When substitutional Cu_Sc at the coincidence boundary between Al3Sc (111) and Si-terminated 3C-SiC (111) (solute coverage 1 atom per 1.16 nm², 4:13 coincidence cell, 13.9° rotation, SiC strained 4.1% and 4.1%) is calculated with DFT (r2SCAN) (remark: not checked against measurements; an idealized interface, with no sites tried inside the SiC; the conductor would break within itself first), the free-surface segregation energy from a substitutional site in bulk Al3Sc (negative if bound) (solute on the Al3Sc fracture surface) is -0.69 eV.